rev-vdW-DF2 run on Mo((CH3)3CN)(N(CH3)2)2 adsorbed on Mo(111) finished: adsorbate net charge from Bader charge analysis = -0.80 e, work function change upon adsorption at one adsorbate per 1.55 nm² = -0.58 eV, top harmonic vibrational frequency of the adsorbed species = 3054 cm-1
HSE06 ΔSCF run on GaN with Si₃N₄ films on its polar faces, N atom (bonded to 3 Si at 1.63 to 1.80 Å; 3.8 Å from the defect's centre; 4.1 Å into the amorphous Si3N4 from the interface at the Ga face (0001) of GaN) at an N vacancy (charge -1; 5.5 Å into the amorphous Si3N4 from the interface at the Ga face (0001) of GaN) in a stack (remark: atoms' shifts narrowly missed their lab check; one small model of the interface; includes a wider rearrangement of the stack; atoms move off their sites; a bond of the stack has broken; includes this model's interface dipole) finished: N 1s binding energy minus its average over interior sites of the GaN without the defect = -1.18 eV